A Ga atom (bonded to 4 O; 3.43 Å from the defect) at an O vacancy (charge +2; the missing O was bonded to 1 In, 1 Ga and 2 Zn; nearest metals Zn at 1.9 Å, Ga at 2.4 Å, Zn at 2.5 Å, In at 2.6 Å and Ga at 3.4 Å) in InGaZnO4 (amorphous) was studied in LAK on r²SCAN geometries (remark: such values missed their lab check; a learned potential made the glass; includes a lasting rearrangement of the glass), where its ⁷¹Ga quadrupolar coupling constant C_Q equals -16.3 MHz.